Within GGA-PBEsol, a substitutional antimony impurity at the silicon site (Sb(Si)) in α-cristobalite SiO2 (P41212) (12.5% Sb doping) is found to have a calculated largest energy gap near the Fermi level of 3.222 eV and a calculated energy gap between occupied and unoccupied states of 0.585 eV. When undoped SiO2 (phase not stated) is measured, the band gap is 9.0 eV (indirect). a (010)-oriented In4AlP3As2 surface (Cm) (film 6.2 angstroms in thickness) was studied in LDA, where its calculated lowest direct band-gap energy E_dir equals 0.715 eV.